First-principles data

copper (#225), Ni_Cu-O_i pair, 108-site supercell, 4.03 Å apart, sharing 1 host neighbour, O beside 6 Cu | DFT-r2SCAN | shortest oxygen-copper distance: 1.97 Å